{"formula": "amorphous In-Ga-Zn oxide (In:Ga:Zn = 2:3:1)", "case": "O atom (bonded to 1 In, 1 Ga and 2 Zn at 1.84 to 2.19 Å), defect-free, quenched sample 7", "xc": "LAK on r2SCAN geometries", "remark": "such values missed their lab check; a learned potential made the glass", "C_Q (e²qQ/h) of ¹⁷O [MHz]": -4.70}
{"formula": "monoclinic HfO2", "sg": "P21/c", "case": "Si on Hf's site next to Si on Hf's site, net spin 0 μB at charge 0 and 1 μB at charge -1", "xc": "r2SCAN + one-dimensional multiphonon theory with HSE06 coupling", "remark": "one charge is never the lowest (negative U); one vibration describes it poorly; the host also self-traps holes; other routes probably dominate; such values missed their lab check badly, and real capture can be far faster", "direct nonradiative multiphonon hole capture cross section at room temperature, initial charge state -1 [cm²]": 1.6e-24}
{"formula": "amorphous gallium zinc oxide with an atomic Ga:Zn ratio of 1:2", "case": "Zn atom (with a share of the trapped electrons; neighbours O at 2.00, 2.01 and 2.03 Å; nearest metal Zn at 2.53 Å; 4.54 Å from the defect) at interstitial H (charge -1; as a hydroxyl; nearest metals Zn at 2.4 Å, Ga at 2.6 Å, Zn at 2.6 Å, Ga at 2.6 Å and Zn at 3.0 Å)", "xc": "r²SCAN", "remark": "such values missed their lab check; a learned potential made the glass; metals trap two of the electrons, and in HSE06 such forms are almost never as stable as charge +1", "⁶⁷Zn quadrupolar coupling constant C_Q [MHz]": 13.3, "EFG asymmetry parameter η": 0.76}
{"formula": "gaseous W(NH2)3Cl2", "xc": "ωB97M-V//ωB97X-D3(BJ)", "GS spin multiplicity": 2}
{"formula": "cubic yttrium(III) oxide", "case": "oxygen-hydrogen pair (O(i)–H(i)), charge +1, C1 symmetry, local vibrational mode: the highest of 4, mainly a stretch of O-H", "xc": "HSE06 at r2SCAN's lattice", "remark": "the structure may be metastable in r2SCAN; rough, as the stretch pulls hard on its neighbours", "mode frequency (harmonic) [cm-1]": 3413}
{"formula": "GaN (gallium mononitride)", "case": "sulfur-lithium pair (S(N)–Li(Ga)), charge 0, spin 1/2, about Cs symmetry, nucleus: Ga with 4 N at 1.94 to 1.96 Å, 3.51 Å from the atom with the most spin, mean of 2 alike", "xc": "r2SCAN on HSE06 geometries", "e²qQ/h for ⁶⁹Ga [MHz]": 3.78, "site spin magnetisation (Voronoi-cell integration) [electrons]": -0.001}
{"formula": "amorphous gallium zinc oxide with an atomic Ga:Zn ratio of 5:1", "case": "Ga atom (bonded to 4 O and 1 H; to 4 O without the defect; 1.65 Å from the defect) at interstitial H (charge -1; as H on metal; nearest metals Ga at 1.6 Å, Ga at 1.6 Å, Ga at 2.9 Å, Ga at 3.0 Å and Ga at 3.3 Å)", "xc": "r²SCAN", "remark": "such values missed their lab check; a learned potential made the glass; usually not the lowest form at this charge", "⁷¹Ga QCC (C_Q) [MHz]": 19.0, "EFG asymmetry parameter η": 0.72}
{"formula": "amorphous phase of In-Ga-Zn-O with 1:4:1 cation stoichiometry", "case": "Ga atom (bonded to 4 O; 3.06 Å from the defect) at an O vacancy (charge +2; the missing O was bonded to 2 In and 1 Ga; nearest metals In at 2.3 Å, Ga at 2.7 Å, In at 2.8 Å, Ga at 3.1 Å and Ga at 3.3 Å)", "xc": "r²SCAN", "remark": "not checked against measurements; a learned potential made the glass; without the cell's charged background, about 0.2 eV higher per unit of positive charge; with the core hole its sign may differ", "initial-state gallium 1s core-electron binding energy minus its mean value in the film without defects [eV]": 0.13, "initial-state gallium 1s core-electron binding energy minus that of the same atom without the defect [eV]": 0.19}
{"formula": "free-standing wz-ZnO(0001) (bulk space group P6_3mc, thickness of 7 cation layers)", "case": "2×2 lateral cell, 2 adsorbed OH⁻ on the positive polar face and 2 H⁺ on the negative one, 1 Mg on Zn sites per 36 Å² in the first cation layer of the positive face", "xc": "one-shot HSE06 on r2SCAN+rVV10 orbitals and geometries", "remark": "not checked against measurements; sensitive to the arrangement of H; the k-mesh can miss a band edge", "ionization potential of the positively poled surface [eV]": 5.23, "ionization potential (IP) of the negative polar face [eV]": 5.76, "electron affinity (positive polarization face) [eV]": 2.60, "electron affinity E_vac − EC on the side with negative bound polarization charge [eV]": 3.13, "calculated VBM–CBM gap (counting any surface states) [eV]": 2.63}
{"formula": "the aqueous cleavage of the Hf-O bond of HfF3-OSi(OH)3 (a cluster model of a silicate of Hf) by HCl", "case": "3 further explicit waters, etchant at 1 mol/L, its parts already together, an alternative to the lowest path found, a path on which the metal first binds the new group", "xc": "ωB97M-V/SMD//B3LYP-D4", "remark": "this method missed its lab check; the metal has fewer neighbors than in many solids, so may react far more easily than its film; the metal may hold too few waters; ωB97M-V's barriers on metals are below measured ones; forms with a further bridge, which can be much lower, were left out", "free energy of activation ΔG_act (25 °C, max. rise from reactants or any prior minimum) [kJ/mol]": 43.2}
{"formula": "ordered Hf0.5Zr0.5O2", "sg": "Pc", "case": "vacancy-magnesium pair (V(O)–Mg(Hf)), at an O site coordinated by 2 Hf and 2 Zr (mean distance 2.19 Å), magnetic moment 1 μB in charge state -1 and 0 μB in charge state -2, metastable configuration in charge state -1", "xc": "DD-r2SCAN", "generalized coordinate change ΔQ, charge states -1/-2 [amu^½ Å]": 2.39, "maximum atomic displacement between charge states -1 and -2 [angstrom]": 0.11}
{"formula": "I-terminated Ge(100)-(2×1), one I per dimer atom", "case": "etch step (*Ge)2(*GeI)GeI + I(g) → (*Ge)2GeI2 + *GeI• (I• breaking the Ge-Ge dimer bond), surface area of 1.28 nm² per cell", "xc": "r2SCAN+rVV10", "remark": "its electronic state is in doubt", "zero-point vibrational energy correction to the barrier from the adsorbed state [eV]": -0.02}
{"formula": "MoP (molybdenum monophosphide)", "sg": "P-6m2", "case": "free-standing (0001) slab, 3.02 nm thick,, 19 atomic layers, Mo-terminated on both sides, ordered F adlayer of 5.5 atoms/nm² on the top surface", "xc": "PBEsol on rescaled r2SCAN geometries", "N(EF) per atom of the conductor [states/(eV atom)]": 0.572}
{"formula": "Si(100)-(2×1), with one H on each dimer atom", "case": "Ta atom (in a molecule with no bond to the surface; bonded to 5 N) of intact adsorbed Ta(NMe2)5, coverage 0.85 per nm²", "xc": "PBEsol ΔSCF on r2SCAN+rVV10 geometries", "remark": "not checked against measurements; less sure for a transition metal in a compound", "ΔEB(Ta 4f7/2) relative to Ta bonded to 5 N in gas-phase PDMAT [eV]": -0.71}
{"formula": "formation of CH2* and O* from HCHO* on the Ru(0001) slab with EtCp preadsorbed at a surface density of 1.9 nm⁻²", "case": "in-plane cell area 1.59 nm²", "xc": "harmonic transition-state theory on RPBE//rev-vdW-DF2", "base-10 logarithm of the forward reaction rate constant in s⁻¹ at 200 °C": 2.1, "base-10 logarithm of the forward reaction rate constant in s⁻¹ at 300 °C": 4.1, "base-10 logarithm of the forward reaction rate constant in s⁻¹ at 400 °C": 5.5}
{"formula": "Si-O bond breaking by H3PO4(aq) in SiO2 modeled as a SiF3-OSiH3 cluster", "case": "associative pathway, 6 additional explicit waters, etchant concentration 1 mol/L", "xc": "ωB97M-V/SMD//B3LYP-D4", "remark": "this method missed its lab check", "Gibbs free energy of the reactant complex relative to the separated reactants at 25 °C [kJ/mol]": 36.0, "Gibbs energy of activation Δ‡G for TS1 measured from the isolated reactants (formation of the Si-O bond, 25 °C) [kJ/mol]": 42.2, "G_rel of the 1st intermediate (adduct, T = 25 °C, referenced to separated reactants) [kJ/mol]": 10.1, "Gibbs energy of the Si–O bond-forming transition state (TS2) at 25 °C measured from the reactants at infinite separation [kJ/mol]": 24.8, "ΔG of the second intermediate vs. separated reactants (adduct, 25 °C) [kJ/mol]": -0.5, "ΔG(TS3, 3 H transfers) vs. separated reactants at 25 °C [kJ/mol]": 20.8}